Simulation summary

Within r²SCAN, orthorhombic Ag1 Se2 [Pnnm] is found to have an unscreened plasma frequency of 4.59 eV, an rms Fermi velocity ⟨v_F²⟩^(1/2) of 6.56 ×10⁵ m/s, a ρλ of 15.7 ×10⁻¹⁶ Ω m², a plasma frequency along the direction where it is lowest of 4.17 eV, a maximum plasma frequency of 5.11 eV and a figure of merit ρλ along the optimal transport axis of 13.0 ×10⁻¹⁶ Ω m².
Within r²SCAN, tetragonal Au2 Bi1 Pd5 [I4/mmm] is found to have an unscreened plasma frequency of 4.18 eV, an rms Fermi velocity ⟨v_F²⟩^(1/2) of 4.66 ×10⁵ m/s, a ρλ of 14.4 ×10⁻¹⁶ Ω m², a plasma frequency along the direction where it is lowest of 3.99 eV, a maximum plasma frequency of 4.53 eV and a figure of merit ρλ along the optimal transport axis of 13.0 ×10⁻¹⁶ Ω m².
Within r²SCAN, orthorhombic Al1 Cu1 Ni14 [Amm2] is found to have an unscreened plasma frequency of 5.03 eV, an rms Fermi velocity ⟨v_F²⟩^(1/2) of 3.14 ×10⁵ m/s, a ρλ of 8.17 ×10⁻¹⁶ Ω m², a plasma frequency along the direction where it is lowest of 4.63 eV, a maximum plasma frequency of 5.35 eV and a figure of merit ρλ along the optimal transport axis of 6.63 ×10⁻¹⁶ Ω m².
Within r²SCAN, MgIrCuSn [F-43m] is found to have an unscreened plasma frequency of 6.82 eV, an rms Fermi velocity ⟨v_F²⟩^(1/2) of 8.58 ×10⁵ m/s and a ρλ of 9.31 ×10⁻¹⁶ Ω m².
orthorhombic B1 C3 Cr6 [Amm2] was studied in r²SCAN, where its unscreened plasma frequency equals 2.59 eV, its rms Fermi velocity ⟨v_F²⟩^(1/2) equals 2.14 ×10⁵ m/s, its ρλ equals 16.4 ×10⁻¹⁶ Ω m², its plasma frequency along the direction where it is lowest equals 1.17 eV, its maximum plasma frequency equals 3.40 eV and its figure of merit ρλ along the optimal transport axis equals 9.80 ×10⁻¹⁶ Ω m².
Within r²SCAN, Zr6CrSi2 [P-62m] is found to have an unscreened plasma frequency of 1.98 eV, an rms Fermi velocity ⟨v_F²⟩^(1/2) of 1.95 ×10⁵ m/s, a ρλ of 26.3 ×10⁻¹⁶ Ω m², a plasma frequency along the direction where it is lowest of 1.81 eV, a maximum plasma frequency of 2.28 eV and a figure of merit ρλ along the optimal transport axis of 20.2 ×10⁻¹⁶ Ω m².
Within r²SCAN, monoclinic Ca2 In3 Pd2 [C2/m] is found to have an unscreened plasma frequency of 4.07 eV, an rms Fermi velocity ⟨v_F²⟩^(1/2) of 6.37 ×10⁵ m/s, a ρλ of 20.8 ×10⁻¹⁶ Ω m², a plasma frequency along the direction where it is lowest of 3.36 eV, a maximum plasma frequency of 4.68 eV and a figure of merit ρλ along the optimal transport axis of 17.2 ×10⁻¹⁶ Ω m².
Within r²SCAN, orthorhombic Al4 Ca1 Cu2 [Pnma] is found to have an unscreened plasma frequency of 4.30 eV, an rms Fermi velocity ⟨v_F²⟩^(1/2) of 6.21 ×10⁵ m/s, a ρλ of 17.9 ×10⁻¹⁶ Ω m², a plasma frequency along the direction where it is lowest of 2.98 eV, a maximum plasma frequency of 5.87 eV and a figure of merit ρλ along the optimal transport axis of 10.7 ×10⁻¹⁶ Ω m².
Within r²SCAN, hexagonal N2 Si1 Ti4 Zn1 [P-6m2] is found to have an unscreened plasma frequency of 3.50 eV, an rms Fermi velocity ⟨v_F²⟩^(1/2) of 3.32 ×10⁵ m/s, a ρλ of 14.5 ×10⁻¹⁶ Ω m², a plasma frequency along the direction where it is lowest of 1.56 eV, a maximum plasma frequency of 4.14 eV and a figure of merit ρλ along the optimal transport axis of 10.7 ×10⁻¹⁶ Ω m².
orthorhombic Cr2 Nb1 P1 [Cmcm] was studied in r²SCAN, where its unscreened plasma frequency equals 2.28 eV, its rms Fermi velocity ⟨v_F²⟩^(1/2) equals 2.23 ×10⁵ m/s, its ρλ equals 22.5 ×10⁻¹⁶ Ω m², its plasma frequency along the direction where it is lowest equals 1.85 eV, its maximum plasma frequency equals 2.78 eV and its figure of merit ρλ along the optimal transport axis equals 15.8 ×10⁻¹⁶ Ω m².
Within r²SCAN, tetragonal Cu1 Ni1 Sn4 [P4/mmm] is found to have an unscreened plasma frequency of 6.35 eV, an rms Fermi velocity ⟨v_F²⟩^(1/2) of 9.28 ×10⁵ m/s, a ρλ of 11.9 ×10⁻¹⁶ Ω m², a plasma frequency along the direction where it is lowest of 6.14 eV, a maximum plasma frequency of 6.74 eV and a figure of merit ρλ along the optimal transport axis of 10.8 ×10⁻¹⁶ Ω m².
SrAgO2 [P4/mmm] was studied in r²SCAN, where its unscreened plasma frequency equals 4.52 eV, its rms Fermi velocity ⟨v_F²⟩^(1/2) equals 8.87 ×10⁵ m/s, its ρλ equals 21.6 ×10⁻¹⁶ Ω m², its plasma frequency along the direction where it is lowest equals 0.69 eV, its maximum plasma frequency equals 5.52 eV and its figure of merit ρλ along the optimal transport axis equals 14.5 ×10⁻¹⁶ Ω m².
Within r2SCAN+rVV10, monoclinic Bi1 In2 Pd1 S6 [P21/m] is found to have an unscreened plasma frequency of 1.29 eV, an rms Fermi velocity ⟨v_F²⟩^(1/2) of 4.21 ×10⁵ m/s, a ρλ of 124 ×10⁻¹⁶ Ω m², a plasma frequency along the direction where it is lowest of 0.07 eV, a maximum plasma frequency of 2.23 eV and a figure of merit ρλ along the optimal transport axis of 41.6 ×10⁻¹⁶ Ω m².
Within r²SCAN, orthorhombic Al1 Ba1 Sn3 [Cmcm] is found to have an unscreened plasma frequency of 4.95 eV, an rms Fermi velocity ⟨v_F²⟩^(1/2) of 9.01 ×10⁵ m/s, a ρλ of 19.7 ×10⁻¹⁶ Ω m², a plasma frequency along the direction where it is lowest of 1.57 eV, a maximum plasma frequency of 5.97 eV and a figure of merit ρλ along the optimal transport axis of 13.7 ×10⁻¹⁶ Ω m².
orthorhombic Ga1 La1 Pt2 [Pnma] was studied in r²SCAN, where its unscreened plasma frequency equals 3.32 eV, its rms Fermi velocity ⟨v_F²⟩^(1/2) equals 4.18 ×10⁵ m/s, its ρλ equals 19.7 ×10⁻¹⁶ Ω m², its plasma frequency along the direction where it is lowest equals 3.00 eV, its maximum plasma frequency equals 3.81 eV and its figure of merit ρλ along the optimal transport axis equals 15.3 ×10⁻¹⁶ Ω m².
hexagonal Bi2 Co1 Tm6 [P-62m] was studied in r2SCAN+rVV10, where its unscreened plasma frequency equals 1.91 eV, its rms Fermi velocity ⟨v_F²⟩^(1/2) equals 2.78 ×10⁵ m/s, its ρλ equals 41.5 ×10⁻¹⁶ Ω m², its plasma frequency along the direction where it is lowest equals 1.46 eV, its maximum plasma frequency equals 2.59 eV and its figure of merit ρλ along the optimal transport axis equals 25.0 ×10⁻¹⁶ Ω m².
ZrAsS [Immm] was studied in r²SCAN, where its unscreened plasma frequency equals 1.75 eV, its rms Fermi velocity ⟨v_F²⟩^(1/2) equals 3.33 ×10⁵ m/s, its ρλ equals 61.3 ×10⁻¹⁶ Ω m², its plasma frequency along the direction where it is lowest equals 0.89 eV, its maximum plasma frequency equals 2.72 eV and its figure of merit ρλ along the optimal transport axis equals 27.0 ×10⁻¹⁶ Ω m².
triclinic Ag1 F1 S1 [P-1] was studied in r²SCAN, where its unscreened plasma frequency equals 1.97 eV, its rms Fermi velocity ⟨v_F²⟩^(1/2) equals 4.36 ×10⁵ m/s, its ρλ equals 59.5 ×10⁻¹⁶ Ω m², its plasma frequency along the direction where it is lowest equals 0.47 eV, its maximum plasma frequency equals 3.08 eV and its figure of merit ρλ along the optimal transport axis equals 26.7 ×10⁻¹⁶ Ω m².
trigonal C1 Hf1 Ta1 [P3m1] was studied in r²SCAN, where its unscreened plasma frequency equals 4.33 eV, its rms Fermi velocity ⟨v_F²⟩^(1/2) equals 3.73 ×10⁵ m/s, its ρλ equals 10.9 ×10⁻¹⁶ Ω m², its plasma frequency along the direction where it is lowest equals 4.31 eV, its maximum plasma frequency equals 4.34 eV and its figure of merit ρλ along the optimal transport axis equals 10.8 ×10⁻¹⁶ Ω m².
Within r²SCAN, Y3TiAl8 [R3m] is found to have an unscreened plasma frequency of 2.52 eV, an rms Fermi velocity ⟨v_F²⟩^(1/2) of 3.45 ×10⁵ m/s, a ρλ of 27.8 ×10⁻¹⁶ Ω m², a plasma frequency along the direction where it is lowest of 1.91 eV, a maximum plasma frequency of 2.77 eV and a figure of merit ρλ along the optimal transport axis of 23.4 ×10⁻¹⁶ Ω m².
Within r²SCAN, orthorhombic Ge2 Sn2 Y5 [Cmce] is found to have an unscreened plasma frequency of 2.43 eV, an rms Fermi velocity ⟨v_F²⟩^(1/2) of 4.03 ×10⁵ m/s, a ρλ of 34.6 ×10⁻¹⁶ Ω m², a plasma frequency along the direction where it is lowest of 1.77 eV, a maximum plasma frequency of 2.97 eV and a figure of merit ρλ along the optimal transport axis of 24.4 ×10⁻¹⁶ Ω m².
cubic Ga1 In1 Mg2 [Fm-3m] was studied in r²SCAN, where its unscreened plasma frequency equals 7.93 eV, its rms Fermi velocity ⟨v_F²⟩^(1/2) equals 12.3 ×10⁵ m/s and its ρλ equals 10.3 ×10⁻¹⁶ Ω m².
tetragonal Ga2 Ir1 La1 Pd1 [P4/nmm] was studied in r²SCAN, where its unscreened plasma frequency equals 4.20 eV, its rms Fermi velocity ⟨v_F²⟩^(1/2) equals 4.11 ×10⁵ m/s, its ρλ equals 12.7 ×10⁻¹⁶ Ω m², its plasma frequency along the direction where it is lowest equals 2.34 eV, its maximum plasma frequency equals 4.87 eV and its figure of merit ρλ along the optimal transport axis equals 9.52 ×10⁻¹⁶ Ω m².
Within r²SCAN, cubic Ir2 Ni1 S4 [Fd-3m] is found to have an unscreened plasma frequency of 1.48 eV, an rms Fermi velocity ⟨v_F²⟩^(1/2) of 1.82 ×10⁵ m/s and a ρλ of 43.2 ×10⁻¹⁶ Ω m².